Crystal  Symmetry  System  Theory  Remark  Result
4H-carborundum  P6_3mc  fluorine substitutional on carbon next to a vanadium substitutional on silicon, 4H polytype, charge -1, spin 3/2, on the hexagonal site of Si and the quasi-cubic site of C, about Cs symmetry, nucleus: F with 1 Si at 1.62 Å and 1 V at 1.97 Å, part of the defect, 1.97 Å from the atom with the most spin  r2SCAN on HSE06 geometries  -  site spin magnetisation (Voronoi-cell integration) 0.073 electrons
monoclinic HfO2  P21/c  Br on O's site, charge 0, spin 1/2, on the O site with 3 Hf at a mean 2.08 Å, about C1 symmetry, nucleus: Hf with 7 O at 2.04 to 2.23 Å, 3.24 Å from the atom with the most spin  DD-PBE0 on HSE06 geometries  -  site spin magnetisation (Voronoi-cell integration) 0.034 electrons
HfSiO4  I41/amd  La on Hf's site next to Y on Hf's site, charge 0, spin 1, about C1 symmetry, nucleus: Y with 8 O at 2.19 to 2.60 Å, part of the defect, 5.77 Å from the atom with the most spin  PBEsol on HSE06 geometries  the defect's images may have set the spin's place  site spin magnetisation (Voronoi-cell integration) 0.000 electrons
ordered Hf0.5Zr0.5O2  Pc  point defect Rh_Hf, polar orthorhombic phase, Hf and Zr in alternate (001) planes, charge -2, spin 1/2, about C1 symmetry, nucleus: Zr with 7 O at 1.96 to 2.29 Å, 3.49 Å from the atom with the most spin  HSE06  -  site spin magnetisation (Voronoi-cell integration) 0.003 electrons; Nd↑ − Nd↓ in the atom's PAW sphere 0.003 electrons